{"formula": "C₃₆H₁₆F₁₀O₂", "sg": "P1̄, triclinic", "xc": "r²SCAN+rVV10 shifted to the HSE06 gap", "refractive index at 589 nm (at 45° from a)": 1.58, "refractive index at 589 nm (at 38° from b)": 1.93, "refractive index at 589 nm (another way at 45° from a)": 3.44}
{"formula": "Y₆Ga₂O", "sg": "P2₁/c, monoclinic", "xc": "r²SCAN", "site moments (Ga) [μB]": -0.04}
{"formula": "Ti3BTe", "sg": "P21/m", "xc": "r²SCAN", "field gradient Vzz (B) [×10²¹ V/m²]": 0.52, "field gradient's asymmetry (B)": 0.24, "quadrupole coupling size (B) [MHz]": 0.508, "highest NQR line (B) [MHz]": 0.256, "field gradient Vzz (Te) [×10²¹ V/m²]": 10.5, "field gradient's asymmetry (Te)": 0.74}
{"formula": "BaNi₃Zn₂", "sg": "P6/mmm, hexagonal", "xc": "r²SCAN", "quadrupole coupling size (Ni) [MHz]": 9.36, "highest NQR line (Ni) [MHz]": 4.71, "field gradient Vzz (Zn) [×10²¹ V/m²]": -7.18, "field gradient's asymmetry (Zn)": 0.00, "quadrupole coupling size (Zn) [MHz]": 21.2, "highest NQR line (Zn) [MHz]": 6.36}
{"formula": "Ba4InI2Br", "sg": "P2/m", "xc": "r²SCAN+rVV10", "interband ε2 (0.5 eV)": 25, "interband ε2 (0.75 eV)": 16, "interband ε2 (1 eV)": 12, "interband ε2 (1.25 eV)": 9.0, "interband ε2 (1.5 eV)": 6.3, "interband ε2 (2 eV)": 4.6}
{"formula": "Sn₃SbSe₂", "sg": "Pnma, orthorhombic", "xc": "r²SCAN+rVV10", "field gradient Vzz (Sb) [×10²¹ V/m²]": 12.2, "field gradient's asymmetry (Sb)": 0.28, "quadrupole coupling size (Sb) [MHz]": 160, "highest NQR line (Sb) [MHz]": 47.4}
{"formula": "Tl2BiNpS4", "sg": "P2/m", "xc": "r²SCAN+rVV10", "formation energy [eV/atom]": -0.99}
{"formula": "LiAcCd₂O₄", "sg": "Cmcm, orthorhombic", "xc": "r²SCAN shifted to the HSE06 gap", "refractive index at long wavelengths": 2.08, "electronic permittivity": 4.34, "refractive index at 589 nm": 2.15, "birefringence at long wavelengths": 0.056, "birefringence at 589 nm": 0.069, "Abbe number": 21}